At the PET-MAD-S 1.6 (machine-learned potential) level, ordered In0.25Ga0.75As0.75Sb0.25 in P3m1 shows a bulk modulus K of 57 GPa.

At the optB88-vdW level, WMo2 in P-1 (+1.5% biaxial strain in the (010) plane) shows a calculated VBM–CBM gap of 0.00 eV.